Task: estimate the RPBE//rev-vdW-DF2 result for the reaction W(C6H6)2(g) + 6 H2O2(g) → W(s) + C6H6(g) + 6 CO2(g) + 9 H2(g) (remark: this method missed its lab check, putting depositions too far uphill).
Answer: electronic reaction energy -18.71 eV, reaction free energy with each gas at 1 bar (200 °C) -25.54 eV, reaction free energy with each gas at 1 bar (300 °C) -26.61 eV and reaction free energy with each gas at 1 bar (400 °C) -27.70 eV

Q: What does optB88-vdW//rev-vdW-DF2 give for the reaction 1/3 [CuCl]3(g) + 1/6 (CH3)3CNH2(g) → Cu(s) + 1/6 CH3CCH(g) + 1/6 HCN(g) + HCl(g) (remark: this method missed its lab check, putting depositions too far uphill)?
A: The electronic reaction energy is 0.70 eV, the reaction free energy with each gas at 1 bar (200 °C) is 0.06 eV, the reaction free energy with each gas at 1 bar (300 °C) is -0.05 eV and the reaction free energy with each gas at 1 bar (400 °C) is -0.16 eV.